DFT results

1. HfN in Fm-3m, point defect $\mathrm{Pt_{N}}$: PBEsol on r2SCAN geometries (remark: not checked against measurements) Pt impurity formation energy, referenced to bulk Pt and N$_{2}$ 6.38 eV
2. silicon oxycarbide (amorphous, 9 at% C, 0 at% H, model formula Si$_{42}$C$_{10}$O$_{64}$), one CO molecule, at one cell's lowest site, centred 3.19 Å from the nearest atom of the undisturbed glass, closest contact C to O 3.03 Å: rev-vdW-DF2 on r2SCAN+rVV10 geometries (remark: not checked against measurements; the glass is a bond-switching model; for the intact gas, which may also react with the glass) insertion energy (from the gas phase, negative when bound) -0.33 eV
3. non-crystalline SiCN hydrogenated to 39 at.% H (cell formula Si$_{36}$N$_{22}$C$_{28}$H$_{54}$), one Kr atom, at one cell's lowest site, centred 2.97 Å from the nearest atom of the undisturbed glass, closest contact Kr to H 2.97 Å: rev-vdW-DF2 on r2SCAN+rVV10 geometries (remark: not checked against measurements; the glass is a bond-switching model) insertion energy (from the gas phase, negative when bound) -0.34 eV
4. H-containing amorphous SiBCN (8 at.% H, simulated as Si$_{28}$B$_{24}$N$_{54}$C$_{8}$H$_{10}$), one H2O molecule, at one cell's lowest site, centred 1.9 Å from the nearest atom of the undisturbed glass, closest contact O to B 1.61 Å: rev-vdW-DF2 on r2SCAN+rVV10 geometries (remark: not checked against measurements; the glass is a bond-switching model; for the intact gas, which may also react with the glass) insertion energy (from the gas phase, negative when bound) -1.05 eV
5. Ti$_{5}$Si$_{3}$ in P6$_{3}$/mcm, point defect $\mathrm{Ta_{Ti}}$, the lowest of the inequivalent sites: RPBE on r2SCAN geometries (remark: not checked against measurements) dissolution energy of Ta with elemental bulk Ta and Ti as reference states 0.30 eV
6. TiC in Fm-3m, Cu on Ti's site: optB86b-vdW on r2SCAN geometries (remark: not checked against measurements) dissolution energy of Cu with elemental bulk Cu and Ti as reference states 6.38 eV
7. Nb$_{4}$N$_{3}$ in I4/mmm, point defect $\mathrm{Ru_{Nb}}$, the lowest of the inequivalent sites: PBEsol on r2SCAN geometries (remark: not checked against measurements) dissolution energy of Ru with elemental bulk Ru and Nb as reference states 2.33 eV
8. TaSi$_{2}$ in P6$_{2}$22, point defect $\mathrm{Pt_{Si}}$: optB86b-vdW on r2SCAN geometries (remark: not checked against measurements) dissolution energy of Pt with elemental bulk Pt and Si as reference states 0.39 eV
9. phosphosilicate glass with one P to eight Si (modelled as Si32P4O74), one He atom, at one cell's lowest site, centred 2.95 Å from the nearest atom of the undisturbed glass, closest contact He to O 2.96 Å: r2SCAN+rVV10 (remark: not checked against measurements; the glass is a bond-switching model) insertion energy (from the gas phase, negative when bound) -0.04 eV, zero-point energy (ZPE) contribution to the energy of solution 0.02 eV
10. single Zn interstitial in amorphous sp² BN, charge +1, Fermi level at mid-gap, mean over cells' lowest sites: DD-PBE0 on r2SCAN geometries (remark: not checked against measurements; the glass is a bond-switching model; the glass settled further in some cells) solution energy relative to an isolated Zn atom -0.45 eV
11. Cu atom inserted into amorphous Zn$_{2}$SiO$_{4}$, charge -1, Fermi level at mid-gap, mean over cells' lowest sites: r2SCAN (remark: not checked against measurements; a learned potential made the glass) formation energy in the Cu-rich limit (bulk Cu reference) 2.61 eV, solution energy relative to an isolated Cu atom -1.29 eV
12. Cu_i in Si-rich a-SiN:H with 13 at.% H, charge -1, Fermi level at mid-gap, mean over cells' lowest sites: PBEsol on r2SCAN geometries (remark: not checked against measurements; the glass is a bond-switching model; the guest binds to a flaw of the glass in some cells) formation energy in the Cu-rich limit (bulk Cu reference) 1.87 eV, solution energy relative to an isolated Cu atom -2.21 eV
13. K atom inserted into amorphous TiO$_{2}$, charge +1, Fermi level at mid-gap, mean over cells' lowest sites: r2SCAN (remark: not checked against measurements; a learned potential made the glass) formation energy in the K-rich limit (bulk K reference) -3.35 eV, solution energy relative to an isolated K atom -4.20 eV
14. Al atom inserted into amorphous SiO$_{2}$, charge +2, Fermi level at mid-gap, mean over cells' lowest sites: DD-PBE0 on r2SCAN geometries (remark: not checked against measurements; a learned potential made the glass; charge or spin leaves the guest in some cells) solution energy relative to an isolated Al atom -1.98 eV
15. TaN in P-6m2, one C atom captured by the N monovacancy, C next to 6 Ta, including the vacancy's formation, C taken from diamond, removed N referred to the pure element: r2SCAN+rVV10 on rescaled r2SCAN geometries (remark: not checked against measurements) solution energy E$_{sol}$ excluding zero-point energy 1.64 eV
16. amorphous SiO2, one He atom, at one cell's lowest site, centred 3.05 Å from the nearest atom of the undisturbed glass, closest contact He to O 3.06 Å: rev-vdW-DF2 on r2SCAN+rVV10 geometries (remark: not checked against measurements; a learned potential made the glass) insertion energy (from the gas phase, negative when bound) -0.05 eV
17. Ir in Fm-3m, bound vacancy–carbon pair, C next to 5 Ir, including the vacancy's formation, C taken from CH4 with release of H2: r2SCAN (remark: not checked against measurements) solution energy E$_{sol}$ excluding zero-point energy 4.62 eV, ZPE-corrected solution energy 4.06 eV
18. amorphous carbon-doped silicon oxide (SiCOH) with a methyl/Si molar ratio of two thirds (represented by Si$_{27}$C$_{18}$O$_{45}$H$_{54}$), one NO molecule, at one cell's lowest site, centred 2.6 Å from the nearest atom of the undisturbed glass, closest contact O to H 2.54 Å: r2SCAN on r2SCAN+rVV10 geometries (remark: not checked against measurements; the glass is a bond-switching model; the search can miss sites where the gas takes an electron or reacts) insertion energy (from the gas phase, negative when bound) -0.06 eV
19. Co in Fm-3m, point defect $\mathrm{F_{i}}$, ferromagnetic, most stable site, F next to 4 Co, F taken from F2 gas: RPBE (remark: not checked against measurements) solution energy E$_{sol}$ excluding zero-point energy 1.39 eV, ZPE-corrected solution energy 1.44 eV
20. Tl atom inserted into amorphous SiO$_{2}$, charge 0, mean over cells' lowest sites: HSE06 on r2SCAN geometries (remark: not checked against measurements; a learned potential made the glass) solution energy relative to an isolated Tl atom 0.01 eV
21. non-crystalline SiCN hydrogenated to 21 at.% H (cell formula Si$_{46}$N$_{32}$C$_{26}$H$_{28}$), one triplet O2 molecule, at one cell's lowest site, centred 2.54 Å from the nearest atom of the undisturbed glass, closest contact O to H 2.47 Å: PBE0-D3(BJ) on r2SCAN+rVV10 geometries (remark: not checked against measurements; the glass is a bond-switching model; the search can miss sites where the gas takes an electron or reacts; for the intact gas, which may also react with the glass) insertion energy (from the gas phase, negative when bound) -0.24 eV
22. CuAl$_{2}$ in I4/mcm, point defect $\mathrm{N_{i}}$, most stable site, N next to 4 Al, N taken from NH3 with release of H2: r2SCAN+rVV10 on rescaled r2SCAN geometries (remark: not checked against measurements) solution energy E$_{sol}$ excluding zero-point energy -0.56 eV, ZPE-corrected solution energy (ZPE from r2SCAN) -0.98 eV
23. In atom inserted into amorphous Al$_{2}$O$_{3}$, charge 0, mean over cells' lowest sites: PBEsol on r2SCAN geometries (remark: not checked against measurements; a learned potential made the glass) formation energy in the In-rich limit (bulk In reference) 2.58 eV, solution energy relative to an isolated In atom -0.14 eV
24. an extra Ag atom in amorphous SiO2, charge 0, mean over cells' lowest sites: PBEsol on r2SCAN geometries (remark: not checked against measurements; a learned potential made the glass) formation energy in the Ag-rich limit (bulk Ag reference) 2.96 eV, solution energy relative to an isolated Ag atom -0.13 eV